Mg3Y3Pt2Al (#189), (10-10) facet, 6.4 Å film; HISS+SOC; work function: 3.04 eV
HfPd4Zn5 (P4/mmm), (101) surface, 12.1 Å film; WC; work function: 4.01 eV
MgAgCu2 (I-4m2), (100) surface, 7.7 Å film; DFT (PBEsol); work function: 4.12 eV
In4AlP4Sb (#119), (100) facet, 6.3 Å film; MS0 (remark: doubtful); work function: 4.68 eV
Au2Ag3Zn6 (C2/m), (100) surface, 6.2 Å film; DFT (PBEsol); work function: 4.41 eV
V3CoNi2 (#123), (110) facet, 8.9 Å film; DFT (PBEsol); work function: 4.46 eV
Ta5Nb2Ni6 (#166), (10-11) facet, 4.2 Å film; hybrid DFT (HSE06); work function: 4.26 eV
HfAuAl (P-6m2), (11-20) surface, 11.0 Å film; LDA+SOC; work function: 4.72 eV
Pd2NiTe6 (#12), (010) facet, 6.0 Å film; DFT (r2SCAN); work function: 4.80 eV
tantalum(IV) telluride (#160), 2D sheet, 2 layers; r2SCAN+D3(BJ); work function: 5.05 eV
Y6Al2C (Fm-3m), (111) surface, 5.5 Å film; DFT (r2SCAN); work function: 3.68 eV
Ti6C3N2 (C2/m), (110) surface, 8.7 Å film; DFT (PBEsol); work function: 2.89 eV
Ni3Au2CuSn6 (#164), (10-10) facet, 3.5 Å film; DFT (PBEsol); work function: 4.43 eV
Ti5Si (#65), (100) facet, 7.8 Å film; hybrid DFT (HSE06); work function: 3.77 eV
Na2IrO4 (#12), (001) facet, 10.4 Å film; DFT (r2SCAN); work function: 4.63 eV
CuInGa3 (#11), (010) facet, 7.8 Å film; hybrid DFT (HSE06); work function: 4.25 eV
Ag3Cu2 (#123), (110) facet, 8.0 Å film; r2SCAN+SOC; work function: 4.32 eV
CuInSn (F-43m), (110) surface, 17.8 Å film; GAM; work function: 4.10 eV
ZrPd5In4 (P4/mmm), (101) surface, 6.5 Å film; hybrid DFT (HSE06); work function: 4.17 eV
Ru2Ir3Zn (#123), (110) facet, 7.6 Å film; DFT (PBEsol); work function: 5.22 eV
Zr2TaGe6 (C222), (001) surface, 20.8 Å film; hybrid DFT (HSE06); work function: 3.68 eV
ScAsTe (P4/nmm), (100) surface, 9.7 Å film; hybrid DFT (HSE06); work function: 4.83 eV
Sr2IrO3, slab model of the (100) surface, about 7 Å thick (on the ordered crystal's own axes), with Co for the outermost Ir; DFT (r2SCAN) (remark: doubtful); work function: 2.77 eV
HfPd2In (#123), (110) facet, 4.7 Å film; hybrid DFT (HSE06); work function: 4.18 eV
SrSi2-type barium silicide, (001) facet, 15.0 Å film; sX-LDA (remark: doubtful: the k-mesh, or the interpolation on it, may be too coarse); work function: 3.30 eV
La2NiGaSi2 (Imm2), (100) surface, 6.2 Å film; DFT (PBEsol); work function: 3.67 eV
PtHg (#123), (110) facet, 16.8 Å film; DFT (r2SCAN); work function: 4.73 eV
YMn2Si2 (#139), (100) facet, 7.7 Å film; TM; work function: 4.27 eV
Hf3Pt2PdZnIn2 (#38), (010) facet, 12.9 Å film; r2SCAN+SOC; work function: 4.31 eV
HoAu2Si2 (#139), (100) facet, 4.2 Å film; DFT (PBEsol); work function: 4.42 eV
WPd5Cu4 (#123), (110) facet, 3.9 Å film; HISS; work function: 4.72 eV
V2Ir3Zn (#123), (101) facet, 10.7 Å film; DFT (r2SCAN); work function: 4.36 eV